Computed values

SrPdSb2O6 [R3] by PBEsol -> lowest zone-center optical phonon frequency (negative if imaginary) 90.50 1/cm